Computed values

Within r2SCAN on r2SCAN+rVV10 geometries, a C atom (bonded to H, C and S; C-C 1.36 Å, C-S 1.71 Å) of intact adsorbed thiophene on bare α-Al2O3(0001) (coverage 0.73 per nm²) is found to have an atoms-in-molecules (AIM) charge on C in the ground state of -0.28 e, a Bader atomic charge q(C) in the core-hole final state, hole charge counted of -1.25 e and an adsorbate Bader electron gain in the core-hole state (overstates charge transfer) of 0.12.